Na2PdP2 (Pbca) by r2SCAN+rVV10 => density ρ 3.99 g/cm³, energy relative to competing phases 25 meV atom⁻¹, E_coh 3.32 eV per atom
RuTiLaO6 (P4_2/m) by r²SCAN => density ρ 5.54 g/cm³, energy relative to competing phases 58 meV atom⁻¹, E_coh 6.12 eV per atom
BeEu2Ge3 (P6/mmm) by r²SCAN => density ρ 6.88 g/cm³, E_coh 3.92 eV per atom, N(EF) 0.42 per eV per atom
Sr2Cr3NiAs4 (C2/m) by r²SCAN => density ρ 5.67 g/cm³, energy relative to competing phases 8 meV atom⁻¹, E_coh 3.71 eV per atom, N(EF) 0.45 per eV per atom
CaY2Ni3Sb3 (Imm2) by PBE => density ρ 6.44 g/cm³, energy relative to competing phases 44 meV atom⁻¹, E_coh 4.41 eV per atom, N(EF) 0.49 per eV per atom
KEr2CuSe4 (Cmcm) by r²SCAN => density ρ 6.25 g/cm³, energy relative to competing phases -10 meV atom⁻¹
BiBa2Cs2I3 (R-3m) by r²SCAN => density ρ 4.48 g/cm³, energy relative to competing phases 9 meV atom⁻¹, E_coh 3.11 eV per atom
TlPtCs (F-43m) by PBE => density ρ 7.95 g/cm³, energy relative to competing phases 116 meV atom⁻¹, E_coh 2.73 eV per atom, N(EF) 0.56 per eV per atom